First-principles data

monoclinic BaRaPdO3 (C2/c) by r2SCAN+rVV10 (remark: doubtful: the cell and its end members may not have kept one structure) → ΔH_mix relative to Ra2PdO3 (Immm) and Ba2PdO3 (Immm) 5.651 meV atom⁻¹